- ordered NbWS3.5Te0.5 (P3m1, no. 156), Sb-on-Nb substitution (3-fold site), 25% Sb: OFR2 density of states within about 0.4 eV of the Fermi energy 0.381 states/eV per atom
- NbS (niobium sulfide) (P-3m1, no. 164), Hf-on-Nb substitution, 1 in 18: DFT-LDA density of states within about 0.4 eV of the Fermi energy 0.611 states/eV per atom
- Be2CuGaTe4 (beryllium copper gallium telluride) (I-42m, no. 121), I-on-Te substitution, 1 in 16: PET-OMat-S (machine-learned potential) ΔE_sub 0.87 eV
- Y2IrPt3Al4 intermetallic (P-4m2, no. 115): r2SCAN meta-GGA lattice parameter a 4.180 Å, c lattice constant 10.36 Å
- Al2B5N7 (C2, no. 5), P-on-N substitution (site 1 of 4), 7.14% P: HSE06 hybrid DFT lattice parameter a 8.735 Å, cell parameter along the b axis 3.910 Å, c lattice constant 6.108 Å, avg. dopant–NN distance (4 neighbors) 1.862 Å, atomic volume change ΔΩ/Ω0 5.481 %
- NiAl3 (Pnma), Pd substituting for Ni, 1 in 8: DFT (PBEsol) density of states within about 0.4 eV of the Fermi energy 0.292 states/eV per atom
- InSnI3 (indium tin iodide) (R-3, no. 148), (11-20)-oriented surface, 8.0 Å film: EV93 EA 2.98 eV
- Ti2Rh4Ni2B (titanium rhodium nickel boride) (I4/mmm, no. 139): HSE06 hybrid DFT (remark: doubtful: it includes the strain energy of another functional's geometry) formation enthalpy -0.75 eV per atom